DFT results

At the GGA-PBE level, ordered Mg0.4Zn0.6O (space group I-4m2, #119) shows a harmonic average of the effective mass of holes over crystal directions of 0.870 mₑ.

According to r²SCAN, tetragonal perovskite KNbO3 (remark: doubtful) has a harmonic average of the effective mass of holes over crystal directions of 1.496 mₑ.

According to r²SCAN, CaAl2SnO6 (space group R32) (at 10 GPa) (remark: doubtful) has a harmonic average of the effective mass of holes over crystal directions of 1.872 mₑ.

According to GGA-PBEsol, sodium lanthanum titanium oxide (NaLaTi2O6) (space group Amm2, #38) (remark: doubtful) has a harmonic average of the effective mass of holes over crystal directions of 1.216 mₑ.

At the SCAN level, CsRbTeI6 (space group F-43m, #216) (+1.5% uniaxial strain along [001]) (remark: doubtful) shows a harmonic average of the effective mass of holes over crystal directions of 0.778 mₑ.

At the r²SCAN level, scandium thallium sulfide (ScTlS2) (space group P63/mmc, #194) (+1.8% shear strain between [0001] and [1-100]) shows a harmonic average of the effective mass of holes over crystal directions of 0.349 mₑ, a ΔE vs. the undeformed cell of 0.629 meV atom⁻¹ and a shear stress of 0.480 GPa.

At the RPBE+D3 level, ordered Mg0.5Zn0.5Se (space group P3m1, #156) shows a harmonic average of the effective mass of holes over crystal directions of 0.376 mₑ.

At the r²SCAN level, barium calcium titanium oxide (BaCaTi2O6) (space group Amm2, #38) (-1% biaxial strain in the (001) plane) shows a harmonic average of the effective mass of holes over crystal directions of 1.290 mₑ, a ΔE vs. the undeformed cell of 3.185 meV atom⁻¹ and a mean in-plane stress σ_∥ (positive = tensile) of -3.866 GPa.

At the revPBE level, AlB2N2P (space group P3m1, #156) shows a harmonic average of the effective mass of holes over crystal directions of 0.376 mₑ.

According to GGA-PBEsol, ordered Zr0.5Ti0.5O2 (space group P21/m, #11) (at 6 GPa) (remark: doubtful: the cell's symmetry or starting geometry may have kept it from a lower structure) has a harmonic average of the effective mass of holes over crystal directions of 2.798 mₑ.

According to WC, TiGeO4 (space group Pmmm, #47) (-1% uniaxial strain along [100]) has a harmonic average of the effective mass of holes over crystal directions of 1.823 mₑ.

At the GGA-PBE level, Zr3Ge3N8 (space group R3, #146) (remark: doubtful) shows a harmonic average of the effective mass of holes over crystal directions of 1.181 mₑ.